Calculated properties

According to PBEsol, zinc-blende CdS [F-43m] (-1% uniaxial strain along [001]) has a lowest optical phonon at the zone centre (negative if imaginary) of 233.2 cm⁻¹.
At the MACE-MPA-0 (machine-learned potential) level, MnSnNP [P3m1] shows a lowest optical phonon at the zone centre (negative if imaginary) of 83.01 cm⁻¹.
At the PBE level, CuAgCl₂ [#123] (constrained to the NaAgCl₂ lattice) shows a lowest optical phonon at the zone centre (negative if imaginary) of -126.1 cm⁻¹.
According to PET-MAD-S 1.6 (machine-learned potential), GaY5N6 [Cm] has a lowest optical phonon at the zone centre (negative if imaginary) of 61.76 cm⁻¹.
According to MACE-MPA-0 (machine-learned potential), TiMo [#65] (under uniaxial strain of +3% in the [001] direction, other dimensions fixed) has a lowest optical phonon at the zone centre (negative if imaginary) of 158.8 cm⁻¹.
At the PBEsol level, Pb₂TiSnO₆ [#99] shows a lowest optical phonon at the zone centre (negative if imaginary) of -90.96 cm⁻¹ and a mean electronic relative permittivity of 6.768.
According to r2SCAN, CaTiO₂Se [#25] has a lowest optical phonon at the zone centre (negative if imaginary) of -182.7 cm⁻¹.
According to PET-MAD-S 1.6 (machine-learned potential), BaSnN3 [Pm-3m] (at 1.5 GPa) has a lowest optical phonon at the zone centre (negative if imaginary) of 129.5 cm⁻¹.
At the LDA level, 1T-stannic selenide ((0001)-plane biaxial strain: +2%, cell clamped out of plane) shows a lowest optical phonon at the zone centre (negative if imaginary) of 126.9 cm⁻¹.
At the PET-OMat-S (machine-learned potential) level, Hg2SeTe [P3m1] (on the lattice of Cd2SeTe) shows a lowest optical phonon at the zone centre (negative if imaginary) of 18.92 cm⁻¹.
At the r2SCAN level, Ga2AsSb [Pmn21] shows a lowest optical phonon at the zone centre (negative if imaginary) of 49.91 cm⁻¹.
According to PET-OMat-S (machine-learned potential), RuCo8Ni [P3m1] has a lowest optical phonon at the zone centre (negative if imaginary) of 46.20 cm⁻¹.